DFT results

According to LDA, the (11-20) facet of Sc4Ag2CuAl [R-3m] (11.8 Å thick) has an E_vac − E_F of 3.9 eV.

At the r²SCAN level, the (010) facet of ordered Ta0.5Nb0.5P [Pc] (4.7 Å thick) (remark: doubtful) shows an E_vac − E_F of 4.6 eV.

At the r2SCAN+D3(BJ)-ATM level, Bi replacing Se (BiSe) (site 1 of 4) in a sheet of HfZrS2Se2 (1 in every 12 substituted) shows an E_vac − E_F of 5.5 eV.

At the HSE06 level, the (110) facet of Co2Pd2Ni [I4mm] (3.7 Å thick) shows an E_vac − E_F of 4.5 eV.

According to PBEsol, the (10-10) surface of UPdSn [P63/mmc] (8.5 Å film) has an E_vac − E_F of 4.7 eV.

According to WC, the (11-20) surface of MgGeSb2 [P3m1] (6.6 Å film) has an E_vac − E_F of 4.9 eV.

At the N12 level, the (010) facet of Mg5Rh6Bi [Cmmm] (13.2 Å thick) shows an E_vac − E_F of 4.0 eV.

According to LDA, the (0001) surface of Fe3As [P63/mmc] (4.2 Å film) has an E_vac − E_F of 4.5 eV.

At the r²SCAN level, the (100) facet of Pd2Au8Al [C2/m] (13.8 Å thick) shows an E_vac − E_F of 4.9 eV.

According to r²SCAN, the (10-10) facet of Ca2Pd4InSn [P-3m1] (11.8 Å thick) has an E_vac − E_F of 3.4 eV.

According to r²SCAN, a (11-20)-cut slab of Zr2WVC4 (roughly 8 Å in thickness, outermost Zr sites occupied by Nb) (remark: doubtful: the cells may differ in a second way, such as a distortion that only some of them made, so their differences needn't come from the stated change) has an E_vac − E_F of 3.9 eV.

According to HSE06, the (11-20) surface of CaYS2 [P63/mmc] (7.7 Å film) has an E_vac − E_F of 2.5 eV.

According to SG4, the (100) surface of ThCuAsO [P4/nmm] (5.9 Å film) has an E_vac − E_F of 3.2 eV.

At the optB88-vdW level, a (100)-cut slab of SrSiAs2O8 (thickness: approx. 12 Å, indexing: ordered cell, substitution: Se for outermost O) shows an E_vac − E_F of 6.6 eV.

According to r2SCAN+rVV10, the (101) facet of Zr3Fe2Rh [P4/mmm] (12.0 Å thick) has an E_vac − E_F of 3.7 eV.

According to r²SCAN, a (100)-cut slab of SrPd2P4 (roughly 10 angstroms thick, using the ordered phase's crystallographic axes) has an E_vac − E_F of 4.5 eV.